HSE06 gives Cu3SbSe4 [P-43m] a density of states within about 0.4 eV of the Fermi level of 0.144 states/eV per atom.
PET-OMAD-S (machine-learned potential) predicts that a neutral missing Ru atom (next to 3 Pd, 2 Pt, 3 Ru and 5 Si) in Ru₃PtPd₂Si₃ [Pm] (36-atom simulation cell, with respect to the elemental phases) has a formation energy of 0.57 eV.
r²SCAN gives Ge substituting for Ga (site 3 of 4) in CaNi4Ga8 [C2/m] (1 in 16) a substitution energy of 0.60 eV.
r²SCAN gives neutral Pd on the Sc site in ScPd₄CuGa₂ [P4/mmm] (calculated in a cell of 32 atoms) a density of states within about 0.4 eV of the Fermi level of 0.442 states/eV per atom.
HSE06 predicts that substitutional Cd on the In site in Mg₂HfIn [P4/mmm] (substitution level 1/8) has a density of states within about 0.4 eV of the Fermi level of 0.381 states/eV per atom.
PBEsol predicts that a (112̄0)-oriented surface of CoAuIn [P3m1] (4.4 Å slab) has a work function of 4.48 eV.
PBEsol gives a (101̄0)-oriented surface of FeCo₃ [P3̄m1] (10.6 Å slab) (remark: doubtful) a calculated band gap of 0.00 eV.
As measured, Ta (Im-3m) has a work function of 4 eV. HSE06 predicts that a (311)-oriented surface of alpha-elemental tantalum (3.5 Å slab) has a work function of 4.02 eV.
PBEsol gives Rh5CuAl4 [P4/mmm] a density of states within about 0.4 eV of the Fermi level of 0.395 states/eV per atom.
r2SCAN+rVV10 predicts that TiMo₂NbTe₄Se₄ [Pm] has a volume of 24.0 Å³ per atom.
PBEsol+DMFT gives a sheet of MnIrCl6 [C2] (2 layers) a largest lasting moment of a d shell in the paramagnet of 4.601 μB and a largest instantaneous moment of a d shell of 4.649 μB.
r2SCAN+D3(BJ) gives a 2D sheet of Te₂O₃F₂ [P1̄] (1 layer thick) an ionization energy of 7.57 eV.